Calculated properties

Ni<sub>3</sub>Pd<sub>2</sub>Ir<sub>3</sub>Si<sub>4</sub> (space group Pm) was studied in GGA-PBE, where its mean Ir NN distance equals 2.399 Å.